Calculated properties

With HSE06-D3(BJ)//r²SCAN+rVV10, we obtain for the etch step (*Ge)2(*GeH)GeI + I(g) → (*Ge)2GeI2 + *GeH• (I• breaking the Ge-Ge dimer bond) on Ge(100)-(2×1), with one H on each dimer atom (1.28 nm² cell) (remark: not checked against measurements; its electronic state is in doubt; the radical is already chemically bound; without the halogen atom's spin-orbit coupling) an adsorption energy E_ads prior to reaction, with negative values for exothermic adsorption of -0.79 eV.

With HSE06-D3(BJ)//r²SCAN+rVV10 with a ωB97M-V cluster correction, we obtain for the etch step H2O2(g) → H2O (near the surface, with no covalent bond to it) + O (on the site's neighbour Si and a further Si), with the surface's Si-Si parted (the first reaction of H2O2 near the Ge-Si back bond of (*Ge)(*Si)(*SiH)GeH) on (2×1)-reconstructed Si0.5Ge0.5(100) surface with each dimer atom terminated by one hydrogen atom (near the site: one Si that starts bonded to Si at 2.34, Si at 2.36, Si at 2.39 and Ge at 2.40 Å, 1.22 nm² cell) (remark: not checked against measurements; one random arrangement of the alloy) an adsorption energy ΔE_ads of the unreacted species (more negative = more strongly bound) of -0.27 eV and a reaction energy ΔEr (product relative to isolated reactants) of -5.05 eV.